Calculated properties

[r²SCAN+rVV10] β-Si3N4(0001) surface terminated with 6.0 NH2 and 6.0 NH per nm², band of the bend of NH bonded to two Si (one mode per cell) at the reacting site before the step N-HfCl3* + N2H4 → N-HfCl2(NHNH2)* + HCl (earlier: HfCl4 binds at N-H and loses Cl as HCl), 1.5 nm² cell (remark: not checked against measurements): IR intensity per cell with the field normal to the surface = 5.9 km/mol
[DFT (PBEsol)] (101)-oriented alpha-cristobalite SiO2 with 4.9 Q3 Si-OH surface sites per nm², band of the O-H stretch of OH bonded to Si (one mode per cell) at the reacting site before the step Hf-O-H* + HfCl4 → Hf-O-HfCl3* + HCl (earlier: HfCl4 binds at O-H and loses Cl as HCl, then H2O replaces the grafted group's Cl with OH, releasing HCl (three times)), 1.6 nm² cell (remark: not checked against measurements): IR intensity per cell with the field normal to the surface = 6.7 km/mol
[DFT (PBEsol)] hydroxylated m-HfO2(-111) with 2.3 terminal and 2.3 bridging OH groups per nm², band of the antisymmetric Si-C stretch of CH3 bonded to Si (mixed with the rock of CH3 bonded to Si; 2 modes per cell) at the reacting site after the step O-H* + SiMe3Cl → O-SiMe3* + HCl, 1.3 nm² cell (remark: not checked against measurements; the product may have lower forms): IR intensity per cell with the field normal to the surface = 0.0 km/mol
[r²SCAN+rVV10] otherwise pristine 2×1-reconstructed silicon (001) surface, band of the scissor of SiH2 bonded to Ge and Si (one mode per cell) at the reacting site before the step SiH2* → SiH* + H* (bridging neighbouring atoms of two dimers in one row (Si and Ge)), 2.4 nm² cell (remark: not checked against measurements): IR intensity per cell with the field normal to the surface = 47 km/mol